{"formula": "product complex of the gas-phase ligand exchange Sb(N(CH3)2)3 + AlCl3 → Sb(N(CH3)2)2Cl + Al(N(CH3)2)Cl2", "case": "singlet state", "xc": "ωB97X-D3(BJ)", "d(Sb–N) for the bond broken by the reaction [Å]": 2.50, "Sb-N Mayer bond order (bond broken by the reaction)": 0.32, "d(Al–Cl) for the bond broken by the reaction [Å]": 4.89, "Al-Cl Mayer bond order (bond broken by the reaction)": 0.00, "Sb-Cl bond distance (bond that forms during the reaction) [Å]": 2.44, "Mayer bond order (MBO) of the Sb–Cl bond created during the reaction": 0.88}